reaction Ru(chd)(CO)2* → Ru(chd)(CO)* + CO* on Ru(10-15), chd: 1,3-cyclohexadiene / harmonic transition-state theory on RPBE//rev-vdW-DF2 (remark: an adsorbate's ring lies on the surface, and has nearly left its metal) / log10 of the reverse reaction rate per site in s⁻¹ at unit coverages and 300 °C 13.1